First-principles data

1. LaPt4AuGa2 in R-3m: DFT-PBEsol formation energy from the elements -0.61 eV atom⁻¹
2. Ba2Ag4CuGe3 in P-4m2: DFT-PBEsol cell volume per atom 21.8 Å³/atom
3. Al2BNP2 in Cm: DFT-PBEsol (remark: doubtful: the gap is so narrow that the bands may be crossed or inverted) calculated band gap 0.12 eV
4. 1:2 ordered perovskite barium nickel niobate, uniaxial strain ε = -1.5% along [11-20]: DFT-r2SCAN (remark: doubtful) hole conductivity effective mass (directional harmonic mean) 3.340 m_0